| crystal | symmetry | system | theory | remark | result | expt. |
|---|---|---|---|---|---|---|
| Li1 Pb1 Pt1 Y1 | No. 216 | - | DFT-r2SCAN | - | CBM effective mass 0.10 m₀ | - |
| 3R-WS2 | - | ε_biax = +2.4% in the (0001) plane, all other strains zero | r2SCANh | - | calculated energy band gap 1.34 eV | unstrained WS2 (3R, R3m): optical gap 2.07 eV |
| stannite-type Ag2ZnGeS4 | - | - | DFT-r2SCAN | - | E_form -0.47 eV per atom | Ag2ZnGeS4 (phase not stated): formation enthalpy -448.9 kJ/mol (298.15 K, from equilibrium with GeS, Ge and ZnS, extrapolated from about 500 K, EMF of galvanic cells) |
| As1 N1 O1 Th2 | No. 156 | - | DFT-r2SCAN | without LO-TO splitting | top zone-centre optical mode 490 cm-1 | - |
| RbCdIrI2Br2Cl2 | P1 | - | DFT-PBEsol | - | one-third of the trace of the high-frequency dielectric tensor 3.984; zero-frequency electronic refractive index (directional average) 1.996 | - |
| Ba2Y2O5 | C2/m | - | AM05 | - | calculated lowest direct bandgap 3.121 eV | - |
| Ba2ZnCd | P4/mmm | on the lattice of Ba2ZnIn | DFT-r2SCAN | - | calculated energy band gap 0.00 eV | - |
| Hf1 O1 V2 | No. 65 | - | PBEsol+DMFT | - | largest long-lived d-shell local moment in the paramagnetic state 0.419 μ_B; highest instantaneous on-site magnetic moment of the d electrons 1.922 μ_B; quasiparticle mass enhancement factor m*/mb 1.429 | - |